First-principles data

Task: estimate the RPBE result for Cu substituting for Al at the Σ3 (111)[1-10] symmetric tilt grain boundary in CsCl-type RuAl (1.62 solute atoms per nm²) (remark: not checked against measurements).
Answer: segregation energy from the same sort of site in bulk RuAl (negative if bound) (most stable site) -0.60 eV